rev-vdW-DF2 predicts that CH3CCC adsorbed on Co/Si-terminated CoSi2(110) has a net Bader charge on the adsorbate of -1.60 e, a work function change on adsorption (one adsorbate per 1.21 nm²) of -0.24 eV and a highest harmonic wavenumber of the adsorbate of 3018 cm-1.
r2SCAN+rVV10 predicts that AlHMe2 adsorbed on fluorinated α-Al2O3(0001), with 15.3 bridging F per nm² (molecular adsorption, coverage 0.73 nm⁻²) has a net Bader charge on the adsorbate of 0.04 e and a vacuum level shift on adsorption of 0.16 eV.
r2SCAN+rVV10 gives BCl₃ on the 2×1 reconstructed Si(100) surface terminated by one F per dimer atom (molecular adsorption, coverage 0.85 nm⁻²) (remark: at best metastable, as a reacted form is lower in r2SCAN+rVV10) a net Bader charge on the adsorbate of 0.03 e and a vacuum level shift on adsorption of -0.11 eV.
r2SCAN+rVV10 predicts that SiH₄(ads) on clean Cu(110) (molecular adsorption, coverage 0.93 nm⁻²) (remark: at best metastable, as a reacted form is lower in r2SCAN+rVV10) has a net Bader charge on the adsorbate of -0.09 e and a work function change on adsorption of -0.10 eV.
r2SCAN+rVV10 gives ZrCp(NMe2)3 adsorbed on bare rutile SnO2(110) (molecular adsorption, coverage 0.78 nm⁻²) (remark: partly dissociated, with a bond stretched by over 18%) a net Bader charge on the adsorbate of 0.65 e and a vacuum level shift on adsorption of -1.84 eV.
rev-vdW-DF2 gives N₂H₄ adsorbed on the Rh(111) surface precovered with 6.0 × 10^14 Cl atoms/cm² (1.01 nm² surface supercell) a net Bader charge on the adsorbate of 0.36 e, a work function change on adsorption of -0.58 eV and a highest harmonic wavenumber of the adsorbate of 3362 cm-1.
rev-vdW-DF2 gives SiH₄ adsorbed on the Ir(111) surface precovered with 7.8 × 10^14 Si atoms/cm² (1.03 nm² surface supercell) a net Bader charge on the adsorbate of -0.03 e, a work function change on adsorption of -0.04 eV and a highest harmonic wavenumber of the adsorbate of 2171 cm-1.
r2SCAN+rVV10 predicts that SiH₂Cl₂ on the unpassivated (111) face of bixbyite-phase In₂O₃ (molecular adsorption, coverage 0.56 nm⁻²) (remark: at best metastable, as a reacted form is lower in r2SCAN+rVV10) has a net Bader charge on the adsorbate of 0.11 e and a vacuum level shift on adsorption of 0.81 eV.
r2SCAN+rVV10 predicts that HfCp(NMe2)3 adsorbed on β-Si3N4(0001) with 6.0 OH and 6.0 NH per nm² (molecular adsorption, coverage 0.67 nm⁻²) (remark: the surface is metastable, as it has a lower form; at best metastable, as a reacted form is lower in r2SCAN+rVV10) has a net Bader charge on the adsorbate of 0.13 e and a vacuum level shift on adsorption of -1.24 eV.
rev-vdW-DF2 predicts that CHNH on the (111) surface of nickel has a net Bader charge on the adsorbate of -0.44 e, a work function change on adsorption (one adsorbate per 0.85 nm²) of -0.77 eV and a highest harmonic wavenumber of the adsorbate of 3342 cm-1.
rev-vdW-DF2 gives Al(N(CH3)2)Cl adsorbed on Al/Ir-terminated IrAl(110) a net Bader charge on the adsorbate of 0.47 e, a work function change on adsorption (one adsorbate per 1.02 nm²) of -0.17 eV and a highest harmonic wavenumber of the adsorbate of 2987 cm-1.
rev-vdW-DF2 predicts that cyclo-CH₂CHCHCHCHCH adsorbed on the N/Ti-terminated TiN(100) surface has a net Bader charge on the adsorbate of -0.58 e, a work function change on adsorption (one adsorbate per 1.07 nm²) of 0.17 eV and a highest harmonic wavenumber of the adsorbate of 3068 cm-1.
r2SCAN+rVV10 predicts that ZrBr₄ on hydroxylated α-cristobalite SiO₂(101) with 4.9 Q3 silanols per nm² (molecular adsorption, coverage 0.61 nm⁻²) has a net Bader charge on the adsorbate of 0.00 e and a vacuum level shift on adsorption of 0.35 eV.
rev-vdW-DF2 gives atomic H adsorbed on Ru(0001) precovered with 1.3 chd per nm² (1.59 nm² cell, chd: 1,3-cyclohexadiene) (remark: the search may have missed a lower arrangement of the layer) a net Bader charge on the adsorbate of -0.28 e, a work function change on adsorption of -0.04 eV and a highest harmonic wavenumber of the adsorbate of 1092 cm-1.
r2SCAN+rVV10 predicts that CH2F2 adsorbed on amorphous HfO2 with 6.7 OH per nm² (coverage 0.84 per nm², intact) (remark: one small patch, and a learned potential made the glass) has a net Bader charge on the adsorbate of -0.03 e and a vacuum level shift on adsorption of -0.21 eV.
rev-vdW-DF2 predicts that Sc(C₂H₅)I₂ on Al/Sc-terminated Al₃Sc(111) has a net Bader charge on the adsorbate of -0.43 e, a work function change on adsorption (one adsorbate per 1.16 nm²) of -0.06 eV and a highest harmonic wavenumber of the adsorbate of 2999 cm-1.
r2SCAN+rVV10 gives SF4 adsorbed on bare RuAl(110) (coverage 1.00 per nm², intact) (remark: at best metastable, as a reacted form is lower in r2SCAN+rVV10) a net Bader charge on the adsorbate of -0.04 e and a work function change on adsorption of -0.58 eV.
rev-vdW-DF2 gives SiF₃ adsorbed on the (010) surface of NiSi with mixed Ni/Si termination (lattice parameters b < a < c) a net Bader charge on the adsorbate of -0.35 e, a work function change on adsorption (one adsorbate per 1.16 nm²) of 0.44 eV and a highest harmonic wavenumber of the adsorbate of 891 cm-1.
r2SCAN+rVV10 predicts that OH on O-precovered Mo(110) (half monolayer, threefold hollows, 2×1 periodicity) (molecular adsorption, coverage 0.89 nm⁻²) has a net Bader charge on the adsorbate of -0.60 e, a work function change on adsorption of -0.31 eV and a magnitude of the adsorbate's Hirshfeld spin moment of 0.00 μB.
r2SCAN+rVV10 gives Si(CH3)3Cl(ads) on clean Ta(110) (molecular adsorption, coverage 0.81 nm⁻²) (remark: at best metastable, as a reacted form is lower in r2SCAN+rVV10) a net Bader charge on the adsorbate of -0.13 e and a work function change on adsorption of -1.59 eV.
rev-vdW-DF2 gives Hf(HI)(NH)I₃ on Hf/N-terminated HfN(100) (remark: the program warned about an electronic state; some starts fell apart, so it may be short-lived) a net Bader charge on the adsorbate of -1.09 e, a work function change on adsorption (one adsorbate per 1.03 nm²) of 0.41 eV and a highest harmonic wavenumber of the adsorbate of 3419 cm-1.
rev-vdW-DF2 gives Ta(CH3)Cl adsorbed on N-terminated ε-TaN(10-11) a net Bader charge on the adsorbate of 0.52 e, a work function change on adsorption (one adsorbate per 1.12 nm²) of 0.25 eV and a highest harmonic wavenumber of the adsorbate of 2976 cm-1.
rev-vdW-DF2 predicts that cyclo[CH(Si)CHCHCHCH] adsorbed on Ni-terminated δ-Ni2Si(100) (axes b < a < c) has a net Bader charge on the adsorbate of 0.07 e, a work function change on adsorption (one adsorbate per 1.05 nm²) of -0.72 eV and a highest harmonic wavenumber of the adsorbate of 3099 cm-1.
r2SCAN+rVV10 predicts that clean IrO₂(110) with adsorbed TiCl₄ (molecular adsorption, coverage 0.83 nm⁻²) (remark: partly dissociated, with a bond stretched by over 18%; the thin slab distorts; at best metastable, as a reacted form is lower in r2SCAN+rVV10) has a net Bader charge on the adsorbate of 0.01 e and a work function change on adsorption of 0.41 eV.